First-principles data

* CrIr (P4/mmm), lattice fixed to that of VIr: r²SCAN net magnetic moment μ 1.18 Bohr magnetons per atom
* Sr3MnN3 (P63/m), +1% (0001) biaxial strain: LDA net magnetic moment μ 0.17 Bohr magnetons per atom
* FeNi2Se4 (C2/m), parallel (FM) spin order: HSE net magnetic moment μ 0.05 Bohr magnetons per atom
* Fe7Al2 (P-3m1), at 2.5 gigapascals: OFR2 net magnetic moment μ 1.65 Bohr magnetons per atom
* RhCo6 (C2/m): GGA-PBEsol net magnetic moment μ 1.48 Bohr magnetons per atom
* Mn2Co4AlGe (P4/mmm), -1.5% uniaxial strain along [001]: LDA net magnetic moment μ 1.13 Bohr magnetons per atom
* Fe5IrSi2 (P-4m2): SOGGA11 net magnetic moment μ 1.19 Bohr magnetons per atom
* Sr8RuRhO12 (R-3): HSE net magnetic moment μ 0.14 Bohr magnetons per atom